crystal; space group; method; remark; excess enthalpy over a mechanical mixture of Immm Al2GaP3 and Immm Al2GaN3 [meV/atom]
monoclinic Al4Ga2PN5; C2; r²SCAN; doubtful: the cell and its end members may not have kept one structure; 244.0